4H-SiC, complex formed by Si-site Ga and C-site Cl, most stable geometry for each charge state; HSE06 hybrid DFT (remark: not checked against measurements); lowest principal value of the force dipole tensor at defect charge q = 0 (positive when it dilates the crystal) 17.1 eV; second-largest principal component of the elastic dipole tensor for charge state 0 (positive if the defect expands the lattice) 22.6 eV; P1 in the 0 charge state (elastic dipole principal values ordered P1 ≥ P2 ≥ P3, positive for dilatation of the crystal) 27.7 eV